{"formula": "C₈F₁₈Li₁₈Mn₄Ni₃O₂₄Zn", "sg": "P1̄", "xc": "harmonic phonons (r2SCAN, with PBEsol+U's Born charges)", "DFT-r2SCAN zero point energy [meV per atom]": 85.2, "r²SCAN maximum phonon frequency ω_max [cm^-1]": 1544, "lowest wavenumber of the cell-doubling phonons calculated with r2SCAN (negative if imaginary) [cm^-1]": 31, "upper-to-lower edge frequency ratio of the lowest phonon band gap (r2SCAN, 1 if no gap)": 1.02}